Sr2RuO5(101) slab (Pnma), top layer 2 O, then Sr, O and Sr2RuO3, from the bulk band edges / r²SCAN / electron affinity (EA) 4.03 eV
Gd5Ru2O12 (C2/m), (11-2) surface, ending in O over RuO4, from the bulk band edges / r²SCAN / electron affinity (EA) 4.30 eV
Ag2InSbS4 (Pmn21), (100) surface, ending in Ag over S, from the bulk band edges / HSE / electron affinity (EA) 5.20 eV
Ag2AlBO4(101) slab (I-4), top layer Ag, then O, from the bulk band edges / HSE / electron affinity (EA) 3.40 eV
SrGa2Sb2O7(01-12) slab (R32), top layer a half layer of O, then Sb, from the bulk band edges / HSE / electron affinity (EA) 2.41 eV
double perovskite Ba2InSbO6(100) slab, top layer O, then 2 Ba, from the bulk band edges / HSE / electron affinity (EA) 2.30 eV
Li6O(PO4)Br (F-43m), (110) surface, ending in 2 Li over O, from the bulk band edges / HSE / electron affinity (EA) -0.17 eV
PaCl4(101) slab (I4_1/amd), top layer Cl, then Cl and 2 Cl, from the bulk band edges / r2SCAN+rVV10 / electron affinity (EA) 5.02 eV
lanarkite (Pb2O(SO4)), (110) slab, top layer Pb, then O, from the bulk band edges / HSE / electron affinity (EA) 1.81 eV
Ca2Fe7O11 (C2/m), (110) surface, ending in O (out of FeO2) over Fe, from the bulk band edges / HSE / electron affinity (EA) 3.35 eV
In7S10(11-20) slab (R32), top layer S, then 2 S, from the bulk band edges / r2SCAN+rVV10 / electron affinity (EA) 4.35 eV
AuCrS2(01-12) slab (R-3m), top layer S, then AuCr, from the bulk band edges / r²SCAN / electron affinity (EA) 4.59 eV
Gd4Zr3O12(21-3) slab (P1), top layer 3 O, then Gd4Zr3O9, from the bulk band edges / HSE / electron affinity (EA) 0.70 eV
CaHfSi2O7(001) slab (C2), top layer a half layer of O, then Si, from the bulk band edges / HSE / electron affinity (EA) 4.50 eV
cubic RbCdF3(110) slab, top layer a half layer of F, then RbCdF, from the bulk band edges / HSE / electron affinity (EA) 3.22 eV
LaInTeO6(10-10) slab (P312), top layer La, then 2 O, from the bulk band edges / r²SCAN / electron affinity (EA) 1.73 eV